Simulation summary

silver rhenium chloride (AgReCl4) (#2) / r2SCAN+rVV10 / avg. Bader vol. (Ag): 19.6 Å^3 / avg. Bader vol. (Re): 16.1 Å^3 / avg. Bader vol. (Cl): 26.4 Å^3
Sc4AgAl (C2/m) / r²SCAN / avg. Bader vol. (Sc): 15.9 Å^3 / avg. Bader vol. (Ag): 30.1 Å^3 / avg. Bader vol. (Al): 30.5 Å^3
Sr8CaMg2 intermetallic (#12) / r²SCAN / avg. Bader vol. (Sr): 37.0 Å^3 / avg. Bader vol. (Ca): 81.8 Å^3 / avg. Bader vol. (Mg): 75.8 Å^3
V6WGe (Pm-3) / r²SCAN / avg. Bader vol. (V): 11.5 Å^3 / avg. Bader vol. (W): 21.7 Å^3 / avg. Bader vol. (Ge): 18.8 Å^3
palladium vanadium telluride (Pd3V4Te16) (#12) / r2SCAN+rVV10 / avg. Bader vol. (Pd): 17.8 Å^3 / avg. Bader vol. (V): 11.2 Å^3 / avg. Bader vol. (Te): 31.4 Å^3
silver tin telluride (Ag12SnTe7) (#148) / r2SCAN+rVV10 / avg. Bader vol. (Ag): 19.8 Å^3 / avg. Bader vol. (Sn): 25.0 Å^3 / avg. Bader vol. (Te): 31.7 Å^3
cesium thallium mercury chloride (CsTlHg2Cl6) (#15) / r2SCAN+rVV10 / avg. Bader vol. (Cs): 36.8 Å^3 / avg. Bader vol. (Tl): 29.9 Å^3 / avg. Bader vol. (Hg): 23.6 Å^3 / avg. Bader vol. (Cl): 31.9 Å^3
K2Cr2TiTe6 (C2/m) / r2SCAN+rVV10 / avg. Bader vol. (K): 23.1 Å^3 / avg. Bader vol. (Cr): 12.3 Å^3 / avg. Bader vol. (Ti): 11.1 Å^3 / avg. Bader vol. (Te): 42.1 Å^3
Y3CuGa3 (C2/m) / r²SCAN / avg. Bader vol. (Y): 17.3 Å^3 / avg. Bader vol. (Cu): 19.7 Å^3 / avg. Bader vol. (Ga): 26.8 Å^3
gold phosphide (AuP) (#74) / r²SCAN / avg. Bader vol. (Au): 28.0 Å^3 / avg. Bader vol. (P): 17.6 Å^3
La2RhIr3Ga4 intermetallic (#115) / r²SCAN / avg. Bader vol. (La): 20.7 Å^3 / avg. Bader vol. (Rh): 19.3 Å^3 / avg. Bader vol. (Ir): 24.5 Å^3 / avg. Bader vol. (Ga): 13.8 Å^3
PdAu4Zn3 intermetallic (#139) / r²SCAN / avg. Bader vol. (Pd): 16.3 Å^3 / avg. Bader vol. (Au): 18.9 Å^3 / avg. Bader vol. (Zn): 11.4 Å^3
neodymium cobalt hydride (NdCoH6) (#166) / r²SCAN / avg. Bader vol. (Nd): 17.6 Å^3 / avg. Bader vol. (Co): 10.7 Å^3 / avg. Bader vol. (H): 6.0 Å^3
C19H15BINO2 (#2) / r2SCAN+rVV10 / avg. Bader vol. (C): 11.0 Å^3 / avg. Bader vol. (H): 6.1 Å^3 / avg. Bader vol. (B): 2.0 Å^3 / avg. Bader vol. (O): 18.5 Å^3 / avg. Bader vol. (N): 14.1 Å^3 / avg. Bader vol. (I): 46.8 Å^3
CsK(BH4)2 (R-3m) / r²SCAN / avg. Bader vol. (Cs): 38.7 Å^3 / avg. Bader vol. (K): 21.6 Å^3 / avg. Bader vol. (B): 4.1 Å^3 / avg. Bader vol. (H): 12.1 Å^3
strontium chromium fluoride (SrCrF6) (#148) / r2SCAN+U / avg. Bader vol. (Sr): 17.8 Å^3 / avg. Bader vol. (Cr): 6.3 Å^3 / avg. Bader vol. (F): 15.8 Å^3
K4AtO6 (#167) / r²SCAN / avg. Bader vol. (K): 20.3 Å^3 / avg. Bader vol. (At): 11.1 Å^3 / avg. Bader vol. (O): 17.9 Å^3
CuAs2O6 (#15) / r2SCAN+U / avg. Bader vol. (Cu): 9.1 Å^3 / avg. Bader vol. (As): 7.5 Å^3 / avg. Bader vol. (O): 14.9 Å^3
YBiWO6 (P-31c) / r²SCAN / avg. Bader vol. (Y): 12.6 Å^3 / avg. Bader vol. (Bi): 18.3 Å^3 / avg. Bader vol. (W): 8.7 Å^3 / avg. Bader vol. (O): 14.5 Å^3
C14H12N2O2 (#7) / r2SCAN+rVV10 / avg. Bader vol. (C): 9.5 Å^3 / avg. Bader vol. (H): 6.1 Å^3 / avg. Bader vol. (O): 18.0 Å^3 / avg. Bader vol. (N): 15.2 Å^3
LaRhAl4Ge2 (P4/mmm) / r²SCAN / avg. Bader vol. (La): 22.5 Å^3 / avg. Bader vol. (Rh): 37.5 Å^3 / avg. Bader vol. (Al): 8.5 Å^3 / avg. Bader vol. (Ge): 27.8 Å^3
Ca2Au8Zn3Ga intermetallic (#21) / r²SCAN / avg. Bader vol. (Ca): 12.8 Å^3 / avg. Bader vol. (Au): 22.4 Å^3 / avg. Bader vol. (Zn): 12.7 Å^3 / avg. Bader vol. (Ga): 14.0 Å^3
C13H18O2S5 (#15) / r2SCAN+rVV10 / avg. Bader vol. (C): 8.9 Å^3 / avg. Bader vol. (H): 6.7 Å^3 / avg. Bader vol. (O): 17.5 Å^3 / avg. Bader vol. (S): 25.7 Å^3
europium ruthenium boride (EuRu4B4) (#142) / r²SCAN / avg. Bader vol. (Eu): 15.4 Å^3 / avg. Bader vol. (Ru): 14.6 Å^3 / avg. Bader vol. (B): 8.0 Å^3
Pd8SnP2 (C2/m) / r²SCAN / avg. Bader vol. (Pd): 16.0 Å^3 / avg. Bader vol. (Sn): 16.5 Å^3 / avg. Bader vol. (P): 12.1 Å^3
silver lead gold bromide (Ag2PbAuBr8) (#10) / r2SCAN+rVV10 / avg. Bader vol. (Ag): 19.4 Å^3 / avg. Bader vol. (Pb): 25.7 Å^3 / avg. Bader vol. (Au): 19.6 Å^3 / avg. Bader vol. (Br): 34.7 Å^3
strontium niobium oxide (SrNb2O6) (#55) / r²SCAN / avg. Bader vol. (Sr): 17.3 Å^3 / avg. Bader vol. (Nb): 9.2 Å^3 / avg. Bader vol. (O): 14.1 Å^3
tungsten oxide (W17O47) (#10) / r2SCAN+U / avg. Bader vol. (W): 9.2 Å^3 / avg. Bader vol. (O): 14.1 Å^3
rubidium lithium cerium selenide (Rb4LiCe3Se8) (#166) / r2SCAN+rVV10 / avg. Bader vol. (Rb): 28.7 Å^3 / avg. Bader vol. (Li): 4.5 Å^3 / avg. Bader vol. (Ce): 20.2 Å^3 / avg. Bader vol. (Se): 39.8 Å^3
Sc3NiPt2 intermetallic (#164) / r²SCAN / avg. Bader vol. (Sc): 10.3 Å^3 / avg. Bader vol. (Ni): 18.8 Å^3 / avg. Bader vol. (Pt): 26.4 Å^3
Tl2Cu(SeO4)2·6H2O Tutton's salt / r2SCAN+U / avg. Bader vol. (Tl): 31.1 Å^3 / avg. Bader vol. (Cu): 9.3 Å^3 / avg. Bader vol. (H): 1.7 Å^3 / avg. Bader vol. (Se): 8.7 Å^3 / avg. Bader vol. (O): 17.4 Å^3
Ba5Ca4 (I4/mmm) / r²SCAN / avg. Bader vol. (Ba): 51.9 Å^3 / avg. Bader vol. (Ca): 61.5 Å^3